When YbAgIn2 [Cmcm] is calculated with r2SCAN (remark: doubtful: two programs disagree under PBEsol), the density of electronic states g(E) within roughly 0.4 eV on either side of the Fermi level is 3.459 states/eV per atom.
When the (100) surface of NdRh2B2C [I4/mmm] (5.7 Å film) is calculated with vdW-DF2, the net magnetic moment μ is 0.53 μB/atom.
We ran PBEsol on orthorhombic SnSbO₂Cl [Cmcm] and found that its electron effective mass is 0.30 m0.
We ran r2SCAN on tetragonal Ga₂ZnAuSr [I-4m2] and found that its density of electronic states g(E) within roughly 0.4 eV on either side of the Fermi level is 0.404 states/eV per atom.
We ran WC on the neutral F self-interstitial in tetragonal CuPdTl₂F₆ [I4/mmm] (30-atom cell, from the pure elements) (remark: doubtful: it includes the strain energy of another functional's geometry) and found that its energy of formation is -0.16 eV.
We ran r2SCAN on the (001) surface of β-PbO2 [P42/mnm] (5.1 Å film) and found that its EA is 6.09 eV.
We ran r²SCAN+rVV10+SOC on Au incorporated on the Pt sublattice in tetragonal Ni₂PtZr₂ [P4/mbm] (1 in 6) and found that its density of electronic states g(E) within roughly 0.4 eV on either side of the Fermi level is 0.641 states/eV per atom.
When W3MoCu2Al10 [P4/mmm] is calculated with SOGGA, the density of electronic states g(E) within roughly 0.4 eV on either side of the Fermi level is 0.183 states/eV per atom.
We ran optB88-vdW on orthorhombic NaNiO₂ (sodium nickel oxide) [Pmmn] and found that its density of electronic states g(E) within roughly 0.2 eV on either side of the Fermi level is 0.265 states/eV per atom.
We ran LDA on Nb4W3 [R-3m] and found that its density of electronic states g(E) within roughly 0.4 eV on either side of the Fermi level is 0.854 states/eV per atom.
When Li incorporated on the Ti sublattice in monoclinic Au₄Ti [C2/m] (1 in 6) is calculated with r2SCAN, the substitution energy is -0.34 eV.
We ran r2SCAN on tetragonal ULiN₂ [I4₁/amd] and found that its density of electronic states g(E) within roughly 0.4 eV on either side of the Fermi level is 0.274 states/eV per atom, its spin polarization P close to the Fermi level is 97.09 % and its largest on-site spin moment is 0.910 Bohr magnetons.
We ran HSE06 on Ir incorporated on the Ru sublattice in orthorhombic RuY₃O₇ [C222₁] (1 in 4) (remark: not the ground state) and found that its computed widest gap in the density of states around E_F is 1.719 eV, its computed gap between the highest occupied and lowest unoccupied levels is 1.719 eV, its net magnetic moment of the simulation cell (spin only) is 9 Bohr magnetons and its largest on-site spin moment is 1.827 Bohr magnetons.
We ran PBEsol on Pb substituting for Ge in rutile GeO2 [P42/mnm] (6.25% Pb) and found that its computed widest gap in the density of states around E_F is 1.202 eV and its computed gap between the highest occupied and lowest unoccupied levels is 1.202 eV. In experiments on undoped GeO2 (rutile, P42/mnm), the band gap is 4.6 eV.
When TaNb2MoAs8 [Pm] is calculated with PET-OMat-S (machine-learned potential), the G_H is 78.50 GPa, the polycrystalline Young's modulus (Hill) is 192.1 GPa, the Γ-point frequency of the computational cell's topmost phonon branch is 266.2 1/cm, the E_mix (ref. TaNbAs₄ and NbMoAs₄, both P2/m) is 3.129 meV per atom, the ν_H is 0.224 and the polycrystalline longitudinal sound velocity is 5.222 km/s.
We ran TM on In incorporated on the Ge sublattice (3-fold site) in triclinic Ge₂SbSe₃ [P-1] (1 in 12) and found that its density of electronic states g(E) within roughly 0.4 eV on either side of the Fermi level is 0.242 states/eV per atom.
When cubic Al₁₂Ni [Im-3] is calculated with EAM (force field), the K_0 is 87 GPa.
When tetragonal K₃OBr(100) surface [P4/mbm] (14.5 Å film) is calculated with HISS (remark: doubtful: it includes the strain energy of another functional's geometry), the surface energy γ is 0.29 J m-2.
We ran HISS on Pb incorporated on the Ag sublattice in tetragonal MnCu₂AgSe₄ [I-42m] (1 in 4) and found that its net magnetic moment of the simulation cell (spin only) is 10.5 Bohr magnetons and its largest on-site spin moment is 4.065 Bohr magnetons.
We ran r2SCAN on Te incorporated on the S sublattice (3-fold site) in monoclinic CuLaS₂ [P2₁/c] (1 in 16) and found that its lattice parameter a is 6.587 angstrom, its b lattice parameter is 7.393 angstrom, its unit cell dimension c is 7.017 angstrom, its average of the 3 shortest interatomic distances from the doping site is 2.663 angstrom and its relative change in volume per atom is 2.086 %.
When orthorhombic Au₂V₃Nb [Amm2] is calculated with TPSS (remark: doubtful: it includes the strain energy of another functional's geometry), the E_mix (ref. Nb₂Au and V₂Au, both Fmmm) is 15.12 meV per atom.
When hexagonal Zr₆GeBi₂(10-10) surface [P-62m] (19.8 Å film) is calculated with r2SCAN, the surface energy γ is 1.32 J m-2.
When the (100) surface of BaPtGa3 [I4mm] (6.7 Å film) is calculated with HSE06, the density of electronic states g(E) within roughly 0.2 eV on either side of the Fermi level is 0.556 states/eV per atom.
When monoclinic In₃AlSc₂Te₈ [C2/m] is calculated with BLYP, the density of electronic states g(E) within roughly 0.4 eV on either side of the Fermi level is 0.400 states/eV per atom.